DFT results

PBEsol predicts that FeCo2Ir6 intermetallic (P-31m) (remark: not the ground state) has an energy of mixing ΔE_mix (reference states: FeIr2 and CoIr2, both in space group P-3m1) of -7.850 meV atom⁻¹, a Poisson's ratio (Voigt–Reuss–Hill average) of 0.244, a longitudinal acoustic velocity (polycrystalline average) of 5.605 km s⁻¹, a transverse sound velocity v_t of the polycrystalline aggregate of 3.260 km s⁻¹ and a Debye temperature Θ_D from the average sound velocity of 457.2 K.